BiInSe3 (space group Cmc21), electrons
functional: HSE06 + SOC
Seebeck coefficient at 900 K (doping 1e+18 per cm³): -552 μV/K
Seebeck coefficient at 900 K (doping 1e+19 per cm³): -362 μV/K
Seebeck coefficient at 900 K (doping 1e+20 per cm³): -203 μV/K
Seebeck coefficient at 900 K (doping 1e+21 per cm³): -103 μV/K

Cd(C2H6OS)2(SCN)2 (space group P-1, triclinic), conduction-band electrons
functional: HSE06 + SOC
Seebeck coefficient at 600 K (doping 1e+18 per cm³): -740 μV/K
Seebeck coefficient at 600 K (doping 1e+19 per cm³): -542 μV/K
Seebeck coefficient at 600 K (doping 1e+20 per cm³): -344 μV/K
Seebeck coefficient at 600 K (doping 1e+21 per cm³): -145 μV/K